Computed values

| crystal | space group | functional | net magnetic moment [μB per atom] |
|---|---|---|---|
| Ge3Ru4V | I4/mmm | DFT (r2SCAN) | 0.0 |
| Br8Co2K3 | R-3m | r2SCAN+U+rVV10 | 0.0 |